ordered In0.75Al0.25N (Cm) by r²SCAN+rVV10 => E_f -0.5 eV per atom